First-principles data

r²SCAN run on Al1 Ba1 Ge1 [P-6m2] finished: thermal pressure at 300 K (a) = 1.8 MPa/K, thermal pressure at 300 K (b) = 1.8 MPa/K, thermal pressure at 300 K (c) = 3.7 MPa/K
r²SCAN run on CaBe2N2 [I4/mcm] finished: thermal pressure at 300 K (a) = 1.7 MPa/K, thermal pressure at 300 K (b) = 1.7 MPa/K, thermal pressure at 300 K (c) = 3.7 MPa/K
r2SCAN+U run on rhombohedral BiFeO3 [R3c] finished: thermal pressure at 300 K (a) = 3.0 MPa/K, thermal pressure at 300 K (b) = 3.0 MPa/K, thermal pressure at 300 K (c) = 2.6 MPa/K
r²SCAN run on ScAlN2 [Pmc21] finished: thermal pressure at 300 K (a) = 2.1 MPa/K, thermal pressure at 300 K (b) = 2.0 MPa/K, thermal pressure at 300 K (c) = 1.5 MPa/K
r2SCAN+rVV10 run on As1 Cu1 In2 Te2 [I-4m2] finished: thermal pressure at 300 K (a) = 1.1 MPa/K, thermal pressure at 300 K (b) = 1.1 MPa/K, thermal pressure at 300 K (c) = 1.2 MPa/K
r²SCAN run on C3 Ta2 Ti1 [Immm] finished: thermal pressure at 300 K (a) = 5.6 MPa/K, thermal pressure at 300 K (b) = 5.2 MPa/K, thermal pressure at 300 K (c) = 5.2 MPa/K
r²SCAN run on Mg2 S1 Se1 [P3m1] finished: thermal pressure at 300 K (a) = 0.98 MPa/K, thermal pressure at 300 K (b) = 0.98 MPa/K, thermal pressure at 300 K (c) = 0.78 MPa/K
r²SCAN run on sinoite (Si2ON2) finished: thermal pressure at 300 K (a) = 0.12 MPa/K, thermal pressure at 300 K (b) = 0.57 MPa/K, thermal pressure at 300 K (c) = 0.62 MPa/K
r²SCAN run on B6 Ta5 [Cmmm] finished: thermal pressure at 300 K (a) = 4.2 MPa/K, thermal pressure at 300 K (b) = 4.9 MPa/K, thermal pressure at 300 K (c) = 4.7 MPa/K
r²SCAN run on Mo1 Ru3 [P63/mmc] finished: thermal pressure at 300 K (a) = 6.0 MPa/K, thermal pressure at 300 K (b) = 6.0 MPa/K, thermal pressure at 300 K (c) = 7.5 MPa/K
r²SCAN run on HfTi2N [Cmmm] finished: thermal pressure at 300 K (a) = 2.8 MPa/K, thermal pressure at 300 K (b) = 3.0 MPa/K, thermal pressure at 300 K (c) = 2.4 MPa/K
r²SCAN run on MnP-type ZrTe [Pnma] finished: thermal pressure at 300 K (a) = 2.7 MPa/K, thermal pressure at 300 K (b) = 2.7 MPa/K, thermal pressure at 300 K (c) = 2.6 MPa/K
r2SCAN+U run on Mo2 O7 Y2 [I41/a] finished: thermal pressure at 300 K (a) = 5.3 MPa/K, thermal pressure at 300 K (b) = 5.3 MPa/K, thermal pressure at 300 K (c) = 5.8 MPa/K
r²SCAN run on Ge1 Ni1 Pd1 [P4/nmm] finished: thermal pressure at 300 K (a) = 6.1 MPa/K, thermal pressure at 300 K (b) = 6.1 MPa/K, thermal pressure at 300 K (c) = 6.8 MPa/K
r²SCAN run on As1 Nb3 Te3 [P63/m] finished: thermal pressure at 300 K (a) = 1.9 MPa/K, thermal pressure at 300 K (b) = 1.9 MPa/K, thermal pressure at 300 K (c) = 2.5 MPa/K
r²SCAN run on beta-Al2TiO5 finished: thermal pressure at 300 K (a) = 2.1 MPa/K, thermal pressure at 300 K (b) = 3.6 MPa/K, thermal pressure at 300 K (c) = 5.2 MPa/K
r²SCAN run on chalcopyrite AgGaS2 finished: thermal pressure at 300 K (a) = 1.7 MPa/K, thermal pressure at 300 K (b) = 1.7 MPa/K, thermal pressure at 300 K (c) = 1.2 MPa/K
r²SCAN run on CuAu-ordered Ga2AsP [P-4m2] finished: thermal pressure at 300 K (a) = 1.4 MPa/K, thermal pressure at 300 K (b) = 1.4 MPa/K, thermal pressure at 300 K (c) = 1.4 MPa/K
r²SCAN run on Al2 As1 Cu1 Se2 [I-4m2] finished: thermal pressure at 300 K (a) = 1.5 MPa/K, thermal pressure at 300 K (b) = 1.5 MPa/K, thermal pressure at 300 K (c) = 1.7 MPa/K
r²SCAN run on Ta1 W3 [Immm] finished: thermal pressure at 300 K (a) = 3.9 MPa/K, thermal pressure at 300 K (b) = 4.0 MPa/K, thermal pressure at 300 K (c) = 3.7 MPa/K
r2SCAN+U run on 9R-BaMnO3 finished: thermal pressure at 300 K (a) = 3.9 MPa/K, thermal pressure at 300 K (b) = 3.9 MPa/K, thermal pressure at 300 K (c) = 3.5 MPa/K
r²SCAN run on V2GaC [P63/mmc] finished: thermal pressure at 300 K (a) = 4.0 MPa/K, thermal pressure at 300 K (b) = 4.0 MPa/K, thermal pressure at 300 K (c) = 4.3 MPa/K
r²SCAN run on ScAlO3 perovskite [Pnma] finished: thermal pressure at 300 K (a) = 4.8 MPa/K, thermal pressure at 300 K (b) = 4.3 MPa/K, thermal pressure at 300 K (c) = 5.3 MPa/K
r²SCAN run on Ba1 O4 Sr3 [Cmmm] finished: thermal pressure at 300 K (a) = 3.3 MPa/K, thermal pressure at 300 K (b) = 3.5 MPa/K, thermal pressure at 300 K (c) = 3.5 MPa/K
r2SCAN+rVV10 run on S1 Se3 W2 [P-6m2] finished: thermal pressure at 300 K (a) = 1.7 MPa/K, thermal pressure at 300 K (b) = 1.7 MPa/K, thermal pressure at 300 K (c) = 0.59 MPa/K
r²SCAN run on hexagonal Fe3Sn finished: thermal pressure at 300 K (a) = 5.7 MPa/K, thermal pressure at 300 K (b) = 5.7 MPa/K, thermal pressure at 300 K (c) = 3.8 MPa/K
r²SCAN run on Cu1 O1 [P42/mmc] finished: thermal pressure at 300 K (a) = 2.5 MPa/K, thermal pressure at 300 K (b) = 2.5 MPa/K, thermal pressure at 300 K (c) = 3.1 MPa/K
r2SCAN+rVV10 run on 2H-MoSe2 finished: thermal pressure at 300 K (a) = 1.7 MPa/K, thermal pressure at 300 K (b) = 1.7 MPa/K, thermal pressure at 300 K (c) = 0.62 MPa/K
r²SCAN run on YWB4 [Pbam] finished: thermal pressure at 300 K (a) = 3.5 MPa/K, thermal pressure at 300 K (b) = 3.6 MPa/K, thermal pressure at 300 K (c) = 3.1 MPa/K
r²SCAN run on α-quartz SiO2 [P3221] finished: thermal pressure at 300 K (a) = 0.95 MPa/K, thermal pressure at 300 K (b) = 0.95 MPa/K, thermal pressure at 300 K (c) = 0.84 MPa/K
r²SCAN run on Ge3 Ta5 [I4/mcm] finished: thermal pressure at 300 K (a) = 4.2 MPa/K, thermal pressure at 300 K (b) = 4.2 MPa/K, thermal pressure at 300 K (c) = 5.3 MPa/K
r2SCAN+rVV10 run on Mo1 Se4 W1 [P-6m2] finished: thermal pressure at 300 K (a) = 1.7 MPa/K, thermal pressure at 300 K (b) = 1.7 MPa/K, thermal pressure at 300 K (c) = 0.58 MPa/K